Calculated properties

Task: estimate the r2SCAN result for titanium disilicide (P2$_1$/m).
Answer: lattice constant a 3.528 Å, cell length b 3.563 Å, unit-cell edge length c 6.984 Å, density ρ 4.066 g cm⁻³, avg. NN distance r$_{NN}$ 2.489 Å and mean nearest-neighbour (NN) distance of silicon for a coordination number of 8 2.585 Å
Measurements on TiSi2 (Fddd) find a density of 4.043 g/cm³.

Task: estimate the PET-OMAD-S (machine-learned potential) result for the Zr$_2$TiVN$_4$(11-20) surface (R3m) (t$_{film}$ = 7.7 Å).
Answer: surface energy 2.58 J/m^2